Q: What does PBEsol give for the Zn$_\text{Li}$ defect in Hg$_3$Li (P6$_3$/mmc, #194) (site fraction 1/6) (remark: doubtful: it includes the strain energy of another functional's geometry)?
A: The ΔE$_{sub}$ is 1.77 eV.

Task: estimate the PBEsol result for 4H-germanium(0001) (P6$_3$/mmc, #194) (H-passivated thin film, t = 13.4 Å).
Answer: surface energy referenced to the bulk and molecular H$_2$ 0.295 J/m2

Q: What does r2SCAN give for 6H-zinc sulfide (P6$_3$mc, #186)?
A: The computed lowest direct bandgap is 2.728 eV.
In experiments on ZnS (P63mc), the band gap is 3.84 eV (6H).

Q: What does r2SCAN give for the V$_\text{Ni}$ (q = 0) defect (next to 2 As, 2 Ni and 4 P) in Ni$_2$PAs (C2/m, #12) (calculated in a cell of 32 atoms)?
A: The DOS near E$_F$ (about ±0.4 eV) is 0.446 states/eV per atom.

Task: estimate the PBEsol result for the Sn$_\text{Sc}$ defect (next to 4 As and 2 Se) in ZrSc$_2$As$_2$Se$_2$ (Pmmm, #47) (+4.5% equibiaxial strain parallel to (010), a {001} plane of the underlying tetragonal lattice, Sn doping level 12.5%).
Answer: a 5.329 Å, lattice parameter b 5.576 Å, c 5.607 Å, average of the 6 shortest interatomic distances from the doping site 2.827 Å and relative change in volume per atom 0.828 %

Task: estimate the SCAN result for Ti$_3$Hf$_2$CN$_4$ (R3m, #160).
Answer: DOS near E$_F$ (about ±0.4 eV) 0.343 states/eV per atom

Task: estimate the PET-OMAD-S (machine-learned potential) result for the (100) surface of Ta2WMo2 (C2/m) (6.5 Å film).
Answer: surface formation energy 3.17 J/m2

Q: What does PET-OMAD-S (machine-learned potential) give for Ga$_5$AlZnAgHf$_4$ (P$\bar{1}$, #2)?
A: The cell volume per atom is 16.5 Å^3/atom.

Q: What does HSE06 give for the V$_\text{S}$ (q = 0) defect (next to 1 Hf and 2 Zr) in a sheet of Zr$_2$HfS$_6$ (calculated in a cell of 27 atoms)?
A: The computed largest gap near E$_F$ is 1.947 eV and the computed energy gap between occupied and unoccupied states is 0.237 eV.

Task: estimate the HSE06@PBE result for a slab model of the (100) surface of NaHS (sodium hydrosulfide) (around 11 Å in thickness, indices relative to the ordered structure's axes, outermost Na exchanged for Ag).
Answer: computed band gap E$_g$ 2.91 eV

Q: What does HSE06 give for TiSiN$_2$O(010) (Cc, #9) (5.8-Å-thick slab)?
A: The valence band maximum below the vacuum level is 5.97 eV.

Q: What does PBE give for the (11-20) surface of TaNbP2 (P-6m2) (6.6 Å film) (remark: doubtful: it includes the strain energy of another functional's geometry)?
A: The surface formation energy is 2.52 J/m2.

Task: estimate the HSEsol result for AlScN$_2$(110) (P4/mmm, #123) (10.7-Å-thick slab).
Answer: computed lowest direct bandgap 2.434 eV

Q: What does PBE give for a two-dimensional crystal of BiBr$_3$ (bismuth bromide)?
A: The valence band maximum below the vacuum level is 7.29 eV.

Q: What does LDA give for TiMgB$_4$(11$\bar{2}$0) (P6/mmm, #191) (9.0-Å-thick slab)?
A: The DOS near E$_F$ (about ±0.2 eV) is 0.331 states/eV per atom.

Q: What does r2SCAN give for ε-tantalum nitride(10$\bar{1}$0) (P$\bar{6}$2m, #189) (6.0-Å-thick slab) (remark: doubtful: it includes the strain energy of another functional's geometry)?
A: The surface formation energy is 3.50 J/m2.

Task: estimate the PBEsol result for BiYNa(100) (I4/mmm, #139) (9.6-Å-thick slab).
Answer: DOS near E$_F$ (about ±0.2 eV) 0.824 states/eV per atom

Q: What does r2SCAN+rVV10 give for face-centered cubic rhodium(311) (11.4-Å-thick slab)?
A: The DOS near E$_F$ (about ±0.2 eV) is 1.477 states/eV per atom.

Task: estimate the PBE+D3(BJ) result for a two-dimensional crystal of Mo$_2$WS$_3$Se$_3$ (Cm, #8) (2 layers thick) (remark: doubtful).
Answer: EA 3.74 eV

Q: What does PBE give for the (11-20) surface plane of AlGaIn2P4 (P3m1) (10.1 Å thick film)?
A: The surface formation energy is 0.54 J/m2.

Task: estimate the PBEsol result for the Ge$_\text{Cd}$ (q = 0) defect in Ga$_2$CdGeN$_4$ (I$\bar{4}$, #82) (32-atom simulation cell, with respect to the elemental phases).
Answer: energy of formation 1.70 eV

Task: estimate the PBEsol result for Zr$_2$N$_2$O(001) (Pnma, #62) (12.6-Å-thick slab).
Answer: computed band gap E$_g$ 1.11 eV

Task: estimate the PBEsol result for fcc copper(111) (10.3-Å-thick slab).
Answer: mean distance to the closest neighbouring atom 2.512 Å, film thickness (nucleus to nucleus) 8.201 Å and separation of the closest pair of atoms 2.511 Å

Q: What does r2SCAN+rVV10 give for NiPdSi$_2$(100) (Pmn2$_1$, #31) (5.1-Å-thick slab)?
A: The surface formation energy is 1.81 J/m2.